Simulation summary

According to r2SCAN+rVV10, InPS4 (I-4) has a density ρ of 3.16 g/cm3, an E_compound − E_competing phases of 1 meV per atom and an E_coh of 3.57 eV per atom. Experiment gives InPS4 (I-4) a density of 3.16 g/cm³ (tetragonal).

At the HSE06 level, rock salt YbS (Fm-3m) shows a theoretical minimum vertical gap between the valence and conduction bands of 0.87 eV.

At the HSE06 with spin-orbit coupling level, Sb2BrClF4 (Pm) shows a HSE06 lowest direct band gap minus fundamental band gap, both including spin–orbit coupling of 0.22 eV and a HSE06 VBM valley splitting of 79 meV.

According to r2SCAN, Na5LiSn2 (I-42d) has a density ρ of 2.87 g/cm3, an E_compound − E_competing phases of 52 meV per atom, an E_coh of 1.90 eV per atom and a DOS at the Fermi level of 0.55 per eV per atom.

According to r2SCAN+rVV10, Ba2MgCl6 (C2/m) has a volume per atom of 26 Å³ per atom.

According to r2SCAN, CdZnGe2O6 (R-3) has a volume per atom of 11 Å³ per atom.

According to r2SCAN, CsTaMoO6 (Ima2) has a magnetic moment of 0.0 μB per atom.

According to r2SCAN, BeTe (P63mc) has an optical dielectric constant calculated with r2SCAN of 6.88. In experiments on BeTe (zinc blende, F-43m), the electronic permittivity is 7 (298 K, infrared reflection).

At the r2SCAN level, KNa3Al4Si4O16 (I-4) shows a static dielectric constant ε_0 of 6.

According to r2SCAN, from the optical spectrum, Pd3Te2 (Cmcm) has a plasma frequency of the Drude term of 4.85 eV.

At the r2SCAN level, Sr2Nb2O5 (P4/mmm) shows a magnetic moment of 0.0 μB per atom.

According to r2SCAN+rVV10, YAgS2 (I41md) has a magnetic moment of 0.0 μB per atom.